| Formula | Space group | Case | Theory | Remark | Result |
|---|---|---|---|---|---|
| surface reaction BOC(CH3)(CHC(CH3)(O))(ads) → acac(ads) + B(ads) on Mo(111) | - | acac: acetylacetonate | rev-vdW-DF2 | this method missed its lab check | activation barrier from the adsorbed reactant 0.82 eV |
| cubic RuSi | Pm-3m | Zn diffusion via vacancies, occupying the Ru lattice site, associated with a missing Ru atom | RPBE on r2SCAN geometries | not checked against measurements; an upper bound; activation energies built on it missed their lab check | migration barrier (in all three dimensions) 3.35 eV; top of the highest hop in which the guest moves (above the lowest guest-vacancy pair) 1.06 eV |
| alpha-quartz SiO2 | P3221 | Ge on Si's site next to S on O's site, charge -1, spin 1/2, about C1 symmetry, nucleus: O with 2 Si at 1.61 Å, 3.42 Å from the atom with the most spin | hybrid DFT (HSE06) | a lower, rearranged state exists | isotropic ¹⁷O hyperfine coupling a -8.09 MHz; axial ¹⁷O hyperfine coupling b (A∥ = a + 2b) -0.84 MHz; quadrupole coupling eQVzz/h of ¹⁷O -5.49 MHz; field-gradient asymmetry η 0.19; net spin on the atom (in its Voronoi cell) 0.017 electrons; net s spin on the atom (in its PAW sphere) 0.001 electrons |
| the gas-phase abstraction Ru(CH2CHCH2)2(cod) + CH3 → Ru(cyclo[CH2CH2CHCHCH2CHCHCH])(CH2CHCH2)2 + CH4 | - | cod: 1,5-cyclooctadiene | ωB97X-D3(BJ) | - | activation entropy at 298 K and 1 bar (from separated reactants, doublet path) -129.6 J/(mol K); zero-point contribution to the activation enthalpy (from separated reactants, doublet path) -3.4 kJ/mol |
| reaction CH3OH* → CH3* + OH* on Rh(111) precovered with 1.9 (Cp) per nm² | - | in-plane cell area 1.57 nm² | rev-vdW-DF2 | this method missed its lab check on clean surfaces' barriers; a lower path, on which other bonds change too, may exist | activation barrier from the adsorbed reactant 1.98 eV; reverse activation barrier from the separately adsorbed products 2.17 eV; energy of the transition state relative to the gas-phase reactant 1.44 eV |
| H/Si(100)-(2×1) at 1 ML coverage (one H on each dimerized Si) | - | band of the antisymmetric deformation of CH3 bonded to C (mixed with the scissor of CH2 bonded to C and N; 15 modes per cell) at the reacting site after the step Si-H* + Hf(NEt2)4 → Si-Hf(NEt2)3* + HNEt2, in-plane cell area of 1.2 nm² | DFT (PBEsol) | not checked against measurements; the product may have lower forms; rough, from few k-points | infrared intensity (per cell, summed over both in-plane directions) 130 km/mol |
| cubic BN | F-43m | mode I cleavage on (100), complementary B- and N-terminated surfaces, initial interplanar distance 0.90 Å at the cleavage plane | DFT (r2SCAN) | on a k-mesh that may miss the band edges | calculated band gap (at a rigid opening of 1.05 Å) 0.00 eV; calculated band gap (at a rigid opening of 1.4 Å) 0.00 eV; calculated band gap (at a rigid opening of 1.9 Å) 0.00 eV; calculated band gap (at a rigid opening of 2.6 Å) 0.00 eV; calculated band gap (at a rigid opening of 3.6 Å) 0.00 eV |
| β-Ga2O3 | C2/m | Cl on O's site next to N on O's site, charge +1, spin 1/2, on the O site with 3 Ga at a mean 1.91 Å and the O site with 3 Ga at a mean 1.87 Å, about C1 symmetry, nucleus: Ga with 4 O at 1.82 to 1.88 Å, 3.4 Å from the atom with the most spin | hybrid DFT (HSE06) | the isotropic part lacks core polarization | isotropic ⁶⁹Ga hyperfine coupling a -6.92 MHz; axial ⁶⁹Ga hyperfine coupling b (A∥ = a + 2b) 0.39 MHz |